compound; system; method; remark; result
orthorhombic (Pca2_1) HfO2(111) ferroelectric capacitor with Ru(0001) electrodes at zero bias; 6 cation planes thick, hcp Ru strained to fit the film, abrupt single-domain model, polarization counted from cubic fluorite, polarized from bottom to top, with one O vacancy just above cation plane 4 from the bottom (by its place in the cubic fluorite), on a site that is threefold in the bulk, one per 45 Å², neutral cell; RPBE on r²SCAN+rVV10 geometries; "not checked against measurements; the defect may be spread over several sites; includes a change in the film far from the defect"; uncorrected vacancy formation energy referenced to O2 at 0 K 5.94 eV
hexagonal wurtzite AlN(0001) slab between the O-terminated (101) surfaces of two RuO2 electrodes shorted together; 8 cation planes thick, rutile RuO2 strained to fit the film, single domain, polarized from bottom to top, with one N vacancy in the outermost layer at the top interface, one per 50 Å², neutral cell; PBEsol on r²SCAN+rVV10 geometries; "not checked against measurements; an electrode reconstructed"; uncorrected vacancy formation energy referenced to N2 at 0 K 3.82 eV
orthorhombic (Pca2_1) ZrO2(111) ferroelectric capacitor with Ru(0001) electrodes at zero bias; 6 cation planes thick, hcp Ru strained to fit the film, abrupt single-domain model, polarization counted from cubic fluorite, polarized from bottom to top, with one O vacancy just above cation plane 5 from the bottom (by its place in the cubic fluorite), on a site that is fourfold in the bulk, one per 46 Å², neutral cell; PBEsol on r²SCAN+rVV10 geometries; not checked against measurements; uncorrected vacancy formation energy referenced to O2 at 0 K 5.49 eV
a shorted capacitor of polar (Pca21) Hf0.5Zr0.5O2 (001) between CoAl(110) electrodes; 8 cation planes thick, ordered alloy, CsCl-type CoAl strained to fit the film, abrupt single-domain model, polarization counted from cubic fluorite, polarized from bottom to top, with one O vacancy in the outermost layer at the top interface, one per 79 Å², neutral cell; spin-polarized r²SCAN+rVV10 on geometries relaxed without spin; "not checked against measurements; the electrode is strained by up to 6.9%; the defect may be spread over several sites"; uncorrected vacancy formation energy referenced to O2 at 0 K 4.07 eV